Q: What does DD-r²SCAN give for interstitial O in baddeleyite (zirconium dioxide) (spin-polarized, total moment 1 μB at charge state +1 and 0 μB at charge state 0) (remark: one charge is never the lowest (negative U); such values missed their lab check)?
A: The vertical emission energy for recombination of a conduction band electron with the defect in charge state +1 is 2.89 eV.